First-principles data

A defect pair of S substituting for O and Zr substituting for Hf in baddeleyite-type hafnia (charge +1, spin 1/2, on the O site with 3 Hf at a mean 2.08 Å, about C1 symmetry, nucleus: Zr with 6 O at 2.04 to 2.23 Å and 1 S at 2.89 Å, part of the defect, 2.89 Å from the atom with the most spin) was studied in PBEsol on HSE06 geometries (remark: this charge is never the stable one; the isotropic part is numerically unsure by about 3 MHz; the isotropic part lacks core polarization), where its isotropic ⁹¹Zr hyperfine coupling a equals -3.58 MHz.
A defect pair of La substituting for Hf and Si substituting for Hf in ordered Hf$_{0.5}$Zr$_{0.5}$O$_2$ (space group Pc) (polar orthorhombic phase, Hf and Zr in alternate (001) planes, charge 0, spin 1/2, about C1 symmetry, nucleus: Zr with 7 O at 2.05 to 2.26 Å, 2.26 Å from the atom with the most spin) was studied in DD-PBE0 on HSE06 geometries (remark: a lower, rearranged state exists; the isotropic part is numerically unsure by about 3 MHz; the isotropic part lacks core polarization), where its isotropic ⁹¹Zr hyperfine coupling a equals 9.99 MHz.
Within HSE06, a defect pair of La substituting for Zr and Sc substituting for Zr in baddeleyite (zirconium dioxide) (charge -1, spin 1/2, about C1 symmetry, nucleus: Zr with 7 O at 2.06 to 2.23 Å, 3.11 Å from the atom with the most spin) (remark: this charge is never the stable one; the isotropic part is numerically unsure by about 3 MHz; the isotropic part lacks core polarization) is found to have an isotropic ⁹¹Zr hyperfine coupling a of 5.12 MHz.
Within PBEsol on HSE06 geometries, a defect pair of Sc substituting for Al and Zr substituting for Al in aluminum nitride (charge -1, spin 1, about Cs symmetry, nucleus: Zr with 5 N at 2.09 to 2.71 Å, part of the defect and with the most spin) (remark: hardly checked against measurements for such a metal; much of the isotropic part may be the PAW potential's error; the isotropic part is numerically unsure by about 3 MHz; the orbital term is left out, and may be large; the isotropic part lacks core polarization) is found to have an isotropic ⁹¹Zr hyperfine coupling a of 14.9 MHz.